DFT results

With r2SCAN, we obtain for H interstitial defect in a low-density amorphous InGaZnO4 network (5.53 g cm⁻³) (net charge -1, bond lengths: H-Zn 1.63/1.74 Å, H-In 2.30 Å, closest H-O contact: 2.49 Å) (remark: a learned potential made the glass; this method's wavenumbers just missed their lab check) a highest harmonic vibrational frequency of H of 1680 1/cm and a H Bader charge of -0.45 e.

Calculations on CH2CHC* on Co/Si-terminated CoSi(100) precovered with 9.4 SiCl/nm² (lateral cell area: 1.17 nm²) with RPBE//rev-vdW-DF2 (remark: the same calculation in rev-vdW-DF2 missed its lab check on clean surfaces; the layer rearranges into a higher form than its reference, and a lower one may exist) yield an energy of formation from CH4(g) and H2(g) of 7.77 eV and a ΔE_ads relative to the clean surface (positive = weaker adsorption) of 3.46 eV.

Calculations on an isolated neutral Al–Se atom pair (lowest-energy state found, with respect to the isolated atoms) with scalar-relativistic PBE0 (remark: not checked against measurements) yield an interatomic potential at 0.2 Å of 8423.9 eV, an interatomic potential at 0.25 Å of 5276.7 eV, an interatomic potential at 0.3 Å of 3445.0 eV, an interatomic potential at 0.35 Å of 2331.6 eV, an interatomic potential at 0.4 Å of 1640.4 eV and an interatomic potential at 0.45 Å of 1197.1 eV.

With HSE06//r²SCAN+rVV10, we obtain for the removal of one surface atom as ZrF4(g) on initially bare m-ZrO2(-111) after substitution of 5.3 O/nm² by 2 F per O removed (A = 1.33 nm² per surface cell) (remark: not checked against measurements; an upper bound) a lowest removal energy found among the sites, with any ligands supplied by the surface of 3.54 eV.